Simulation summary

[PBEsol + non-self-consistent spin-orbit coupling on rescaled r2SCAN geometries] PdSi in #62, free-standing 0.45 nm diameter [100] nanowire, 6 atoms per unit cell, composition Pd3Si3, T = 300 K, transport along the wire axis (remark: not checked against measurements; partly reconstructed from the ideal cut): ballistic conductance (Fermi level shifted by -0.2 eV) = 0.730 G₀, ballistic conductance (Fermi level shifted by -0.1 eV) = 0.0516 G₀, ballistic conductance (Fermi level shifted by +0.1 eV) = 0.145 G₀, ballistic conductance (Fermi level shifted by +0.2 eV) = 1.31 G₀